Simulation summary

- Cr3Sr2As2O2 (I-4m2, No. 119), at 8 GPa: HSE06 computed band gap 0.0 eV
- Sc2GaN3 (P2/m): HSEsol computed band gap 1.6 eV
- rock-salt TlBr: PBEsol+SOC computed band gap 1.6 eV; vs lab value: TlBr (CsCl type, Pm-3m): band gap = 2.68 eV
- WC-type ZrS (P-6m2): HISS computed band gap 0.0 eV; vs lab value: ZrS (NaCl type, Fm-3m): band gap = 0 eV (a metal, no gap)